Calculated properties

We ran Boltzmann equation in PET-MAD, on a structure that the potential relaxed and DFT didn't on monoclinic Co2NiCaO6 (Cm) (temperature: 300) and found that its coherence fraction κ_C/κ_L at room temperature (MLIP, BTE) is 1.00 %, its four-phonon scattering fraction for heat-carrying phonons at room temperature (BTE, MLIP) is 5.0 %, its phonon MFP at 50% of cumulative κ_L at room temperature from the Boltzmann transport equation with an MLIP is 46.7 nm, its κ_ph(300 K) along a from Boltzmann transport with a machine-learned force field is 40.32 W/mK, its κ_L along b at room temperature (BTE, MLIP) is 42.36 W/mK and its lattice thermal conductivity along the c axis at room temperature (BTE, MLIP) is 12.14 W/mK.

We ran HSE06 hybrid DFT on orthorhombic InCs3Sb2 (Immm) (temperature: 300) and found that its phonon thermal conductivity along c at room temperature from Boltzmann transport calculations with the HSE06 hybrid functional is 0.27 W/mK.

We ran Boltzmann equation in r²SCAN+U on cubic AlCo4LiO8 (F-43m) (temperature: 300, grain: 20) and found that its average lattice thermal conductivity at room temperature from the Boltzmann transport equation with r2SCAN+U is 77.52 W/mK, its lowest directional κ_L at room temperature (r2SCAN+U, phonon BTE) is 77.52 W/mK, its r2SCAN+U Boltzmann-transport phonon thermal conductivity anisotropy factor (highest/lowest direction) at room temperature is 1.00, its mean fractional linewidth ⟨Γ/ω⟩ at room temperature from the r2SCAN+U phonon Boltzmann equation is 0.20 %, its coherence fraction κ_C/κ_L at room temperature (r2SCAN+U, BTE) is 1.00 % and its average κ_lat (r2SCAN+U, 300 K, grain size 20 nm) is 10.2 W/mK.

We ran fully quasi-harmonic phonons in HSE06 (with r²SCAN's k-mesh correction) on thortveitite-type yttrium pyrosilicate and found that its α_V/3 (300 K, full QHA, HSE06) is 2.1 ×10⁻⁶ K⁻¹. In experiments on it, the linear thermal expansion coefficient is 3.88 10⁻⁶/K (β, ceramic, 298 to 1373 K).

We ran Boltzmann equation in PET-OMat, on a structure that the potential relaxed and DFT didn't, with Yb's mass set to 40 on trigonal Be2YbP2 (P-3m1) (temperature: 300, grain: 50, mass of: Yb, mass: 40.0) and found that its average κ_L at room temperature (MLIP, BTE, one element's mass modified) is 23.67 W/mK, its κ_L along the highest-κ_L direction with one element's mass modified (BTE, MLIP, 300 K) is 27.00 W/mK, its smallest eigenvalue of κ_lat (MLIP, phonon BTE, T = 300 K, one element's mass altered) is 17.01 W/mK, its ratio of maximum to minimum directional lattice thermal conductivity at room temperature from the Boltzmann transport equation with a machine learning potential and a modified atomic mass for one element is 1.59, its MLIP-BTE mean phonon thermal conductivity κ_ph at room temperature with no isotopic disorder and the atomic mass of one element replaced is 23.81 W/mK and its average fractional linewidth Γ/ω at room temperature from the ML-potential phonon BTE with a fictitious mass for one atomic species is 0.80 %.

When BeV2O4 (I41/a) is calculated with r²SCAN+U, the maximum on-site magnetic moment is 1.43 Bohr magnetons, the magnetic polarization J is 0.00 T and the energy by which FM order is favored over the best competing order is -120 meV per magnetic atom.

When rhombohedral Zn5Cu9(01-18) (R-3m) is calculated with r2SCAN meta-GGA, the work function is 4.6 eV.

We ran r2SCAN meta-GGA on Sr2VWO6 (P4/mmm) and found that its difference in reflectivity between polarization directions at a wavelength of 633 nm is 25 points, its mean imaginary relative permittivity ε″ due to interband transitions in the 800–2500 nm range is 14.4, its mean absorption cross section per unit volume of a small sphere in water at wavelengths from 700 to 1350 nm is 28.4 μm² per μm³ and its mean absorption cross section per unit volume of a small sphere in water at wavelengths from 400 to 700 nm is 14.2 μm² per μm³.

We ran HSE06 hybrid DFT on tetragonal AlAgSi2As4 (I-4) (temperature: 300, grain: 50) and found that its HSE06 BTE lattice thermal conductivity κ_L in the best-conducting direction at room temperature is 13.25 W/mK, its κ_L,avg (300 K, isotopically pure, BTE, HSE06) is 12.52 W/mK, its proportion of heat-carrying phonon scattering due to 4-phonon interactions at room temperature (Peierls-Boltzmann equation, HSE06 hybrid functional) is 12.7 %, its thermal-conductivity-weighted median phonon mean free path at room temperature from HSE06 BTE calculations is 261.7 nm, its aa component of the lattice thermal conductivity tensor at room temperature (phonon Boltzmann equation, DFT-HSE06) is 13.25 W/mK and its HSE06 phonon thermal conductivity in the b direction at room temperature from Boltzmann transport theory is 13.25 W/mK.

When MgMnSe2 (P-4m2) is calculated with r2SCAN meta-GGA, the magnetic moment per atom is 0.0 μB per atom.

When the (010) surface of SiO2 (Cc) is calculated with r2SCAN meta-GGA, the valence band maximum below the vacuum level is 7.7 eV. Experimentally, SiO2 (amorphous) has an ionisation energy of 9.4 eV.

When TlGeTe2 (P21/c) is calculated with G0W0@r²SCAN (with r²SCAN's spin-orbit coupling added), the calculated spin-orbit-corrected G0W0 minimum direct gap is 1.23 eV and the calculated difference between the direct and fundamental band gaps (G0W0+SOC) is 0.24 eV.